Computed values

Formula & Symmetry & Theory & V/N [A^3/atom] \\
\hline
TaMnBa$_2$O$_6$ & I4/mmm & HSE06 & 13 \\